PtIr [#166]
functional: r2SCAN+D4
mass per unit volume: 21.96 g cm⁻³
decomposition energy (negative if stable): 25 meV/atom
density of states at the Fermi level: 1.23 per eV per atom

WTb16P15 [#229]
functional: r2SCAN
mass per unit volume: 7.11 g cm⁻³
decomposition energy (negative if stable): 168 meV/atom
density of states at the Fermi level: 0.14 per eV per atom

Fe65Si63 [Pm-3m]
functional: r2SCAN
mass per unit volume: 6.91 g cm⁻³
atomisation energy per atom: 4.93 eV per atom
density of states at the Fermi level: 0.111 per eV per atom

Bi3Y5 [#193]
functional: r2SCAN+rVV10
mass per unit volume: 7.73 g cm⁻³
decomposition energy (negative if stable): -11 meV/atom
atomisation energy per atom: 4.56 eV per atom
density of states at the Fermi level: 0.61 per eV per atom

fluorosulfuryl azide [#9]
functional: r2SCAN+rVV10
mass per unit volume: 2.18 g cm⁻³
decomposition energy (negative if stable): 343 meV/atom
atomisation energy per atom: 3.94 eV per atom

NiTa [#166]
functional: r2SCAN
mass per unit volume: 14.26 g cm⁻³
decomposition energy (negative if stable): 28 meV/atom
atomisation energy per atom: 6.56 eV per atom
density of states at the Fermi level: 0.80 per eV per atom

siliceous ferrierite (silica) [#71]
functional: r2SCAN
mass per unit volume: 1.77 g cm⁻³
decomposition energy (negative if stable): 19 meV/atom
atomisation energy per atom: 6.45 eV per atom
lab value: SiO2 (phase not stated): density = 2.65 g/cm³ (crystalline), cohesive energy = 424 kcal/mol

Al7Zn5 [#164]
functional: r2SCAN
mass per unit volume: 4.66 g cm⁻³
decomposition energy (negative if stable): 17 meV/atom
atomisation energy per atom: 2.69 eV per atom
density of states at the Fermi level: 0.31 per eV per atom

NiCoSb6 [#12]
functional: r2SCAN+rVV10
mass per unit volume: 7.52 g cm⁻³
decomposition energy (negative if stable): 19 meV/atom
atomisation energy per atom: 3.47 eV per atom
density of states at the Fermi level: 0.39 per eV per atom

Ge32Se31S [#221]
functional: r2SCAN
mass per unit volume: 5.64 g cm⁻³
decomposition energy (negative if stable): 102 meV/atom
atomisation energy per atom: 3.34 eV per atom

RuNdSr2O6 [#12]
functional: r2SCAN+rVV10
mass per unit volume: 5.99 g cm⁻³
decomposition energy (negative if stable): 19 meV/atom

ZrPbTl2S4 [#15]
functional: r2SCAN
mass per unit volume: 6.68 g cm⁻³
decomposition energy (negative if stable): -8 meV/atom
atomisation energy per atom: 4.12 eV per atom

NbTa31Li32O64 [#187]
functional: r2SCAN
mass per unit volume: 9.51 g cm⁻³
decomposition energy (negative if stable): 0 meV/atom
atomisation energy per atom: 6.38 eV per atom

Al4PdRu3 [#47]
functional: r2SCAN
mass per unit volume: 8.01 g cm⁻³
decomposition energy (negative if stable): 5 meV/atom
atomisation energy per atom: 5.50 eV per atom
density of states at the Fermi level: 0.44 per eV per atom

ReW5 [#65]
functional: r2SCAN
mass per unit volume: 19.46 g cm⁻³
decomposition energy (negative if stable): 24 meV/atom
atomisation energy per atom: 7.88 eV per atom
density of states at the Fermi level: 0.57 per eV per atom

niobium tin carbide MAX phase
functional: r2SCAN
mass per unit volume: 8.25 g cm⁻³
decomposition energy (negative if stable): -34 meV/atom
atomisation energy per atom: 6.40 eV per atom
density of states at the Fermi level: 0.41 per eV per atom
lab value: density = 8.4 g/cm³

Cs2UO4 [I4/mmm]
functional: r2SCAN+rVV10
mass per unit volume: 6.65 g cm⁻³
decomposition energy (negative if stable): -107 meV/atom
atomisation energy per atom: 5.59 eV per atom
lab value: density = 6.6 g/cm³ (tetragonal, 298 K)

NiGeF6 [#148]
functional: r2SCAN+U
mass per unit volume: 4.43 g cm⁻³
decomposition energy (negative if stable): -92 meV/atom

Cd2SiS4 [#121]
functional: r2SCAN
mass per unit volume: 3.66 g cm⁻³
decomposition energy (negative if stable): -2 meV/atom
atomisation energy per atom: 3.45 eV per atom

mercury [#191]
functional: r2SCAN
mass per unit volume: 12.31 g cm⁻³
decomposition energy (negative if stable): -4 meV/atom
atomisation energy per atom: 0.47 eV per atom
density of states at the Fermi level: 0.15 per eV per atom
lab value: Hg (rhombohedral, R-3m): density = 14.26 g/cm³; Hg (solid, R-3m): cohesive energy = 68 kJ/mol

La4Au2O [Cmce]
functional: r2SCAN
mass per unit volume: 8.41 g cm⁻³
decomposition energy (negative if stable): 38 meV/atom
atomisation energy per atom: 5.00 eV per atom
density of states at the Fermi level: 0.86 per eV per atom

Sn3AgCe5 [#193]
functional: r2SCAN+rVV10
mass per unit volume: 7.39 g cm⁻³
decomposition energy (negative if stable): 16 meV/atom
atomisation energy per atom: 4.57 eV per atom
density of states at the Fermi level: 0.82 per eV per atom

CeIr2B [I41/amd]
functional: r2SCAN
mass per unit volume: 13.88 g cm⁻³
atomisation energy per atom: 6.90 eV per atom
density of states at the Fermi level: 0.62 per eV per atom

Mn3Zn2O8 [#12]
functional: r2SCAN
mass per unit volume: 5.32 g cm⁻³
decomposition energy (negative if stable): 10 meV/atom
atomisation energy per atom: 4.64 eV per atom
lab value: Mn3Zn2O8 (ordered spinel): density = 5.06 g/cm³ (X-ray density)